Computed values

At the DFT (LDA) level, NaN3 [R-3m] (+1% uniaxial strain along [0001]) shows an effective mass of electrons of 1.36 m₀.

According to DFT-PBEsol, Li₂CN₂ [I4/mmm, #139] (at 3 gigapascals) has an effective mass of electrons of 0.71 m₀.

According to DFT-PBEsol, GaP (+1% (001) biaxial strain, out-of-plane dimension fixed) has an effective mass of electrons of 0.34 m₀. Measurements on unstrained GaP (zincblende, F-43m) find an electron mass of 0.35 m_e (X minimum).

According to DFT-PBE, Zr₂N₂S [P3̄m1, #164] (under biaxial strain of -1% in the (0001) plane) has an effective mass of electrons of 0.42 m₀.

At the rSCAN level, zinc-blende InP [F-43m] (at 6 GPa) shows an effective mass of electrons of 0.10 m₀. Experimentally, InP (F-43m) at ambient pressure has an electron mass of 0.079 m_e (interband magnetooptic transitions).

According to PW91, ordered In₀.₅Al₀.₅N [R3̄m, #166] has an effective mass of electrons of 0.17 m₀.

At the DFT-PBEsol level, rhombohedral perovskite KNbO₃ (remark: doubtful) shows an effective mass of electrons of 0.65 m₀.

At the LDA (VWN) level, antifluorite Na2S [Fm-3m] (at 8 GPa) shows an effective mass of electrons of 0.28 m₀.